At the r2SCAN-D4/SMD//B3LYP-D4 with no outer waters level, the aqueous equilibrium [WO2(C2O4)(OH)2]²⁻ + C2H2O4 ⇌ [WO2(C2HO4)(C2O4)(OH)]²⁻ + H2O (ligand, in any protonation state: oxalate) (remark: not checked against measurements, and ωB97M-V/SMD's mean absolute error on binding constants is 9.3 log units) shows a log K at 25 °C of 6.3.

According to DFT (r2SCAN), the B_Si–Be_Si complex in 4H-SiC (4H polytype, charge -1, C1 symmetry, atom: the defect's B, with 4 C as neighbours) has a maximum eigenvalue of the atom's 3×3 on-site Hessian block (all other atoms frozen) of 24.5 eV/Å², a self-force constant along the middle principal axis with the rest of the lattice frozen of 17.3 eV/Å² and a self-force constant along the softest principal axis with the rest of the lattice frozen of 7.46 eV/Å².

According to optB88-vdW//rev-vdW-DF2, the elementary step Ir(CH₂CHCHCH₂)* + * → Ir(CH₂CHCHCH)* + H* on Ir(100) (remark: this method puts whole depositions too far uphill) has a ΔE_rxn (species adsorbed separately) of -0.02 eV.

At the HSE06 on r2SCAN geometries level, an O atom (bonded to 1 In, 1 Ga and 1 Zn; 2.66 Å from the defect) at an O vacancy (charge +2; the missing O was bonded to 2 Ga and 1 Zn; nearest metals Zn at 2.0 Å, Ga at 2.4 Å, Ga at 3.0 Å, Zn at 3.5 Å and In at 3.6 Å) in amorphous InGaZnO_x (In/Ga/Zn molar ratio 1/4/1) (remark: such values missed their lab check; a learned potential made the glass) shows a C_Q(¹⁷O) of 4.74 MHz.

At the hybrid DFT (HSE06) level, the S_N–V_Ga complex in GaN (net spin 1 μB at charge -1 and 0 μB at charge -2) (remark: such barriers missed their lab check, and real ones can be far lower) shows a classical barrier to electron trapping by the defect in charge state -1, from configuration-coordinate curves of 0.18 eV, a Marcus barrier for electron capture in charge state -1 of 0.21 eV and a Marcus barrier for hole capture in charge state -2 of 0.67 eV.

According to rev-vdW-DF2 on r2SCAN+rVV10 geometries, the reaction Si-O + HBr → Si-Br + H-O of one molecule with one Si-O bond in non-crystalline Hf₂Si₂O₅N₂ (at one 1.61 Å bond picked for a low transition state, with the attacked Si bonded to 3 O and 1 N, and the leaving O to 2 Si at an angle of 176° to the bond) (remark: the same calculation in r2SCAN+rVV10 missed its lab check on reaction energies; a learned potential made the glass; other bonds change too; the search is unsure in glasses with a metal; the attacked bond doesn't fully break) has a reaction energy relative to the gas-phase molecule and the pristine glass (negative = exothermic) of 1.01 eV.

At the transition-state theory on HSE06-D3(BJ)//r2SCAN+rVV10 with a CCSD(T) cluster correction level, the reaction O-H* + AsCl3 → O-AsCl2* + HCl (first ligand exchange) on α-cristobalite SiO₂(101) slab with 4.9 single Si–OH groups per square nanometer of surface (1.63 nm² cell) (remark: r2SCAN+rVV10 missed its lab check on barriers) shows a log10 of the barrier-crossing rate in s⁻¹ per vacant site from the gas phase at 100 °C and 1 Torr of -7.1, a log10 of the barrier-crossing rate in s⁻¹ per vacant site from the gas phase at 200 °C and 1 Torr of -5.6, a log10 of the barrier-crossing rate in s⁻¹ per vacant site from the gas phase at 300 °C and 1 Torr of -4.6, a log10 of the barrier-crossing rate in s⁻¹ per vacant site from the gas phase at 400 °C and 1 Torr of -3.8, a log10 of the first-order rate constant in s⁻¹ for barrier crossing from the adsorbed state at 100 °C of -3.1 and a log10 of the first-order rate constant in s⁻¹ for barrier crossing from the adsorbed state at 200 °C of 0.0.

According to HSE06 ΔSCF, a Ga atom (bonded to 3 N at 1.93 to 1.94 Å; 2.0 Å from the defect's centre; 4.2 Å into the GaN from the interface at the N face (000-1) of GaN) at an N vacancy (charge +1; 3.6 Å into the GaN from the interface at the N face (000-1) of GaN) in a stack of coherent epitaxial film of Al₀.₂₅Ga₀.₇₅N on the (0001) surface of GaN (remark: atoms' shifts narrowly missed their lab check; one small model of the interface; the alloy is an ordered stand-in) has a Ga 2p core-level shift relative to the same atom in the defect-free structure of 0.61 eV.